Calculated properties

## Nb2GaC MAX phase in P63/mmc
PET-OMAD-S (machine-learned potential) results
E<sub>form</sub>: -0.61 eV/atom

## A15 Nb<sub>3</sub>Si, -1.5% biaxial strain parallel to (001)
OFR2 results
near-Fermi-level density of states (DOS, window half-width ≈ 0.2 eV): 1.207 states/eV per atom
average in-plane stress (tensile positive): -5.435 GPa

## Zr3Pt2NiSi3 in P3m1
r²SCAN results
Debye characteristic temperature from elastic data: 379.1 K

## monoclinic AlIn<sub>5</sub>P<sub>6</sub> in Pm
r²SCAN results
electron effective mass m*: 0.11 m_e